Calculated properties

thermal ALD of ruthenium on Ru(0001) with [RuCl2(CO)3]2 as the precursor and HCHO as the co-reactant, doses: 10 Pa for 2 s then 100 Pa for 10 s, with 5 s purges; a mean-field microkinetic model on rev-vdW-DF2 (worse than guessing on published processes) (remark: this model missed its lab check; the model has no sink for the precursor's carbon, so any that stays limits growth; rests on which adsorbates are assumed to crowd each other; the film may be impure); lower limit of the ALD temperature window (scanned from 50 to 400 °C) 200 °C